Simulation summary

Crystal; Symmetry; Method; zz component of the La electric-field-gradient tensor in its principal axis system [×10²¹ V/m²]; Lanthanum electric field gradient (EFG) asymmetry parameter; Absolute value of the nuclear quadrupole coupling constant of lanthanum [MHz]; Highest NQR transition frequency for La [MHz]; zz component of the Rh electric-field-gradient tensor in its principal axis system [×10²¹ V/m²]; Rhodium electric field gradient (EFG) asymmetry parameter
LaRhPtP; No. 129; DFT (r2SCAN); -2.21; 0.00; 11.0; 2.36; -2.12; 0.00